First-principles data

1. intermetallic Mn3Sn (100) in Fm-3m, #225: r2SCAN meta-GGA surface energy 1.1 J m-2